First-principles data

Task: estimate the PBEsol at r2SCAN's lattice result for Be at the Ga position complexed with As at the N position in wurtzite GaN in P63mc (charge state +1, Cs symmetry) (remark: the structure may be metastable in r2SCAN; the structure changed as it relaxed).
Answer: mean Be–N distance (defect Be to 3 N neighbours) 1.706 Å